First-principles data

compound; space group; functional; remark; result
ZnCdTe2; P3m1; PBEsol+U; without LO-TO splitting; highest optical phonon frequency at Γ 176 1/cm
CoPd2Ni; Cm; PBE; -; magnetic moment 0.82 Bohr magnetons per atom